First-principles data

r2SCAN, harmonic predicts that Sr2Pt8P (space group #38) has a top of the phonon spectrum by r2SCAN of 442 cm⁻¹, a lowest phonon among the waves that double the cell (negative if imaginary) by r2SCAN of 32 cm⁻¹, a ratio of the lowest phonon gap's upper edge to its lower (1 if there is no gap) by r2SCAN of 1.09, a root-mean-square displacement of Pt along one axis at 0 K by r2SCAN of 0.03046 Å, a mean force constant of Pt by r2SCAN of 176 N/m and a root-mean-square displacement of Pt along one axis at 298 K by r2SCAN of 0.073 Å.

r2SCAN+rVV10, from the optical spectrum gives ErNi2P2 (space group #139) a plasma energy of the free electrons of 4.31 eV.

DFT (r2SCAN) predicts that Mg6Se5S (space group #157) has a bulk modulus of 51 GPa.

r2SCAN+rVV10 predicts that In3AsS2 (space group #31) has a shear modulus of 15 GPa and a Young's modulus of 39 GPa.

a photodiode's simulation (drift-diffusion, with HSE06's gap and AMSET on r2SCAN's bands) gives zinc selenide a photodiode bandwidth of 15.13 GHz, a bandwidth-efficiency product of 15.13 GHz, a saturation current density of 734.4 A/cm² and a quantum efficiency at 355 nm of 100 %.

DFT (r2SCAN) predicts that Ta11Al4 (space group P2/m) has a volume of 17.3 Å³/atom.

DFT (r2SCAN) gives Fe2Co2Al7 (space group C2/m) an energy of formation of -0.30 eV/atom.

DFT (r2SCAN) gives PZT 75/25 (space group #1) a net moment of 0.00 μB/atom.

DFT (r2SCAN) predicts that RbPd3O6 (space group #12) has a shear modulus of 25 GPa and a Young's modulus of 64 GPa.

r2SCAN+U predicts that NiMn2Ti3(PO4)6 (space group R3) (remark: the magnetic order is undecided) has a largest atomic moment of 4.35 μB, a magnetisation of 0.32 T and a lead of parallel spins over the best other order of -1 meV per magnetic atom.

DFT (r2SCAN) predicts that NiZnAl4 (space group #141) has a volume of 16.0 Å³/atom.

DFT (PBEsol) predicts that Zr3Al3C (space group Fd-3m) has a phonon-limited resistivity at 300 K along the best direction of 144.84 μΩ cm, a ratio of the highest to the lowest resistivity by direction of 1.00, a phonon-limited resistivity at 77 K by Ziman's formula of 18.80 μΩ cm, a rise of the phonon-limited resistivity with temperature at 300 K of 0.385 % per K, a Drude lifetime of the electrons at 300 K of 7.3 fs and a plasma energy in PBEsol of 2.15 eV.

DFT (r2SCAN) gives Cr4GeSe8 (space group #216) a plasmonic quality −ε1/ε2 at 633 nm of 0.00, a reflectance at 633 nm of 37 %, a mean ε2 of the transitions between bands from 800 to 2500 nm of 5.2, a mean absorption of a small sphere in water from 700 to 1350 nm of 3.17 μm² per μm³ and a mean absorption of a small sphere in water from 400 to 700 nm of 9.3 μm² per μm³.

r2SCAN+U gives RbV(HPO3)2 (space group #36) (remark: the magnetic order is undecided) a largest atomic moment of 1.57 μB, a magnetisation of 0.15 T and a lead of parallel spins over the best other order of -1 meV per magnetic atom.

DD-RSH-CAM with spin-orbit coupling predicts that Rb2PaF7 (space group #15) has a theoretical band gap of 10.25 eV.

r2SCAN+U predicts that CaLaMnNbO6 (space group P21) has an energy of formation of -3.20 eV/atom.